DFT results

low-density amorphous InGaZnO₄ (4.75 g/cm³), O atom (bonded to 2 In and 2 Zn; 3.52 Å from the defect) at interstitial H (charge +1; as a hydroxyl; nearest metals In at 2.8 Å, In at 2.8 Å, Ga at 2.8 Å, In at 2.9 Å and Ga at 2.9 Å) | HSE06 on r²SCAN geometries (remark: such values missed their lab check; a learned potential made the glass) | ¹⁷O quadrupole coupling constant (C_Q) -2.94 MHz